1. silicon(IV) oxide (space group C2/c, No. 15), -2.25% axial strain in the [100] direction: GLLB-SC electron effective mass 0.58 mₑ; vs expt.: SiO2 (amorphous): electron mass 0.5 m_e (film, tunnelling effective mass, thermally grown thin oxide, Fowler-Nordheim tunnelling)
2. Li6NAs (space group P-6m2, No. 187): GGA-PBEsol (remark: doubtful: the gap is so narrow that the bands may be inverted) electron effective mass 0.29 mₑ
3. Zr3GeO8 (space group Pmmm, No. 47), [010] axis strained by +3%, remaining dimensions unchanged: r²SCAN electron effective mass 0.36 mₑ
4. SiC3 (space group Imm2), +1% uniaxial strain along [100]: GGA-PBEsol electron effective mass 0.41 mₑ
5. WMoTe4, 2D slab: GGA-PBE electron effective mass 0.42 mₑ
6. Cd2SSe (space group R3m, No. 160), (0001) biaxial strain, ε∥ = +1.5%, ε⊥ = 0: GGA-PBEsol electron effective mass 0.07 mₑ
7. Sr3Ti2HfO9 (space group P4/mmm): GGA-PBE electron effective mass 0.65 mₑ
8. SnSi3O8 (space group Immm, No. 71): mBJ electron effective mass 0.40 mₑ
9. Cs2Li2TeSe3 (space group P3m1, No. 156), pressurized to 0.5 GPa: PBE+D3(BJ) electron effective mass 0.56 mₑ
10. cesium thallium trichloride (space group Fm-3m, No. 225), -2% axial strain in the [111] direction: r²SCAN electron effective mass 0.31 mₑ
11. K4CdP2 (space group R-3m, No. 166), -1.6% axial strain in the [11-20] direction: r²SCAN electron effective mass 0.29 mₑ
12. cubic strontium dichloride, +2% isotropic strain within the (001) plane: GGA-PBE electron effective mass 0.39 mₑ
13. Bi2SSeTe (space group R3m): PBE+D3(BJ) (remark: doubtful: the gap is so narrow that the bands may be inverted) electron effective mass 0.14 mₑ
14. YScAl2N4 (space group Pmm2, No. 25): LDA electron effective mass 0.33 mₑ
15. MgCdZn2Si2O8 (space group C2, No. 5), -0.5% isotropic strain within the (010) plane: r²SCAN electron effective mass 0.37 mₑ
16. Pb2ZrHfO6 (space group Fm-3m, No. 225): PBE+rVV10L electron effective mass 0.27 mₑ
17. MgZnSe2 (space group Cm), +1.6% biaxial strain in the (100) plane: GGA-PBEsol electron effective mass 0.14 mₑ
18. Al3P2As (space group P3m1, No. 156), +1.6% isotropic strain within the (0001) plane: revPBE+D3(BJ) electron effective mass 0.33 mₑ
19. Sc2InGaS6 (space group P-3m1, No. 164): GGA-PBE electron effective mass 0.13 mₑ
20. Si5GeN8 (space group Pm), -3% biaxial strain in the (001) plane: GFN1-xTB (tight binding) electron effective mass 0.78 mₑ
21. Al4P3As (space group Pm), -1.5% biaxial strain in the (100) plane: GGA-PBEsol electron effective mass 0.32 mₑ
22. HfSnO4 (space group Cmmm, No. 65): PW91 electron effective mass 0.33 mₑ
23. KLiNb2O6 (space group R32, No. 155): AM05 electron effective mass 0.48 mₑ
24. Y2InN3 (space group P-3m1): r²SCAN electron effective mass 0.44 mₑ
25. TiSn2S6 (space group P-3m1, No. 164), -1.6% isotropic strain within the (0001) plane: PBE+D3(BJ) electron effective mass 0.83 mₑ
26. Li6SiMoO8 (space group Pm, No. 6), +1.5% isotropic strain within the (001) plane: GGA-PBE (remark: doubtful) electron effective mass 6.44 mₑ
27. Sn4S5Se3 (space group P3m1): PBE+D3(BJ) electron effective mass 0.32 mₑ
28. Mg2Zn3O5 (space group R3m, No. 160): GGA-PBE electron effective mass 0.23 mₑ
29. Pb2ZnF6 (space group I4/mmm, No. 139): optB88-vdW electron effective mass 0.92 mₑ
30. In3GaAl2N6 (space group Cm, No. 8), -2.4% isotropic strain within the (001) plane: rev-vdW-DF2 electron effective mass 0.15 mₑ
31. ScCu2GaO4 (space group P-3m1, No. 164): GGA-PBEsol electron effective mass 0.47 mₑ
32. AlB2N2P (space group Cm, No. 8): mBJ electron effective mass 0.61 mₑ